According to r2SCAN, In$_3$Ti$_2$S$_8$ in Imm2, orthorhombic has a maximum local magnetic moment of 0.39 Bohr magnetons, a spontaneous magnetization of 0.00 T and an energetic preference for ferromagnetism over the lowest-lying alternative ordering of -3 meV per magnetic atom.

At the r2SCAN level, TiSi$_2$ (titanium disilicide) in I4/mmm, tetragonal shows a maximum local magnetic moment of 0.27 Bohr magnetons, a spontaneous magnetization of 0.00 T, an absolute value of the spin polarization at E$_F$ of 0.00 % and an energetic preference for ferromagnetism over the lowest-lying alternative ordering of -5.8 meV per magnetic atom.

According to r2SCANh, CuSnO3 in Ibca has a maximum local magnetic moment of 0.74 Bohr magnetons, a spontaneous magnetization of 0.00 T and an energetic preference for ferromagnetism over the lowest-lying alternative ordering of -4 meV per magnetic atom.

According to r2SCAN, FeCoB in Ima2, orthorhombic has a maximum local magnetic moment of 2.51 Bohr magnetons, a spontaneous magnetization of 1.63 T, an absolute value of the spin polarization at E$_F$ of 60 % and an energetic preference for ferromagnetism over the lowest-lying alternative ordering of 141 meV per magnetic atom.

At the r2SCAN+U level, TaVO$_4$ in I4$_1$md, tetragonal shows a maximum local magnetic moment of 1.54 Bohr magnetons, a spontaneous magnetization of 0.35 T and an energetic preference for ferromagnetism over the lowest-lying alternative ordering of 6.3 meV per magnetic atom.

According to r2SCAN+U, AlCr$_4$SiS$_8$ in P2$_1$, monoclinic has a maximum local magnetic moment of 3.50 Bohr magnetons, a spontaneous magnetization of 0.65 T, an absolute value of the spin polarization at E$_F$ of 100 % and an energetic preference for ferromagnetism over the lowest-lying alternative ordering of 18 meV per magnetic atom.

At the r2SCAN level, Co4Pt in I4/m shows a maximum local magnetic moment of 2.04 Bohr magnetons, a spontaneous magnetization of 1.58 T, an absolute value of the spin polarization at E$_F$ of 73 % and an energetic preference for ferromagnetism over the lowest-lying alternative ordering of 102 meV per magnetic atom.

According to r2SCAN, Sr$_3$Sc$_3$Sb$_4$ in P2$_1$/m, monoclinic (remark: the magnetic order is undecided) has a maximum local magnetic moment of 0.59 Bohr magnetons, a spontaneous magnetization of 0.00 T, an absolute value of the spin polarization at E$_F$ of 0.00 % and an energetic preference for ferromagnetism over the lowest-lying alternative ordering of -1 meV per magnetic atom.

According to r2SCAN, Co$_3$Ge in P4/mmm, tetragonal has a maximum local magnetic moment of 2.16 Bohr magnetons, a spontaneous magnetization of 1.28 T, an absolute value of the spin polarization at E$_F$ of 51 % and an energetic preference for ferromagnetism over the lowest-lying alternative ordering of 87 meV per magnetic atom.

According to HSE06, Al$_2$VO$_4$ in Imma, orthorhombic has a maximum local magnetic moment of 2.12 Bohr magnetons, a spontaneous magnetization of 0.00 T and an energetic preference for ferromagnetism over the lowest-lying alternative ordering of -239 meV per magnetic atom.

At the r2SCAN+U level, Na$_3$CoO(CO$_3$)$_2$ in P1, triclinic shows a maximum local magnetic moment of 2.60 Bohr magnetons, a spontaneous magnetization of 0.00 T and an energetic preference for ferromagnetism over the lowest-lying alternative ordering of -1.8 meV per magnetic atom.

According to r2SCAN+U, CrTiO$_4$ in I$\bar{4}$, tetragonal has a maximum local magnetic moment of 1.77 Bohr magnetons, a spontaneous magnetization of 0.39 T and an energetic preference for ferromagnetism over the lowest-lying alternative ordering of 13 meV per magnetic atom.

According to r2SCAN+U, NiHfO3 in R-3 has a maximum local magnetic moment of 1.72 Bohr magnetons, a spontaneous magnetization of 0.00 T and an energetic preference for ferromagnetism over the lowest-lying alternative ordering of -1.7 meV per magnetic atom.

At the r2SCAN level, Cu$_2$RhO$_2$F in P$\bar{1}$, triclinic (remark: the magnetic order is undecided) shows a maximum local magnetic moment of 0.60 Bohr magnetons, a spontaneous magnetization of 0.04 T, an absolute value of the spin polarization at E$_F$ of 81 % and an energetic preference for ferromagnetism over the lowest-lying alternative ordering of 0.0 meV per magnetic atom.

At the r2SCAN level, Ni2ZrS4 in Cm shows a maximum local magnetic moment of 1.32 Bohr magnetons and a spontaneous magnetization of 0.00 T.

According to r2SCAN, InMo2N3 in Cmcm (remark: the magnetic order is undecided) has a maximum local magnetic moment of 0.81 Bohr magnetons, a spontaneous magnetization of 0.00 T, an absolute value of the spin polarization at E$_F$ of 0.00 % and an energetic preference for ferromagnetism over the lowest-lying alternative ordering of -1 meV per magnetic atom.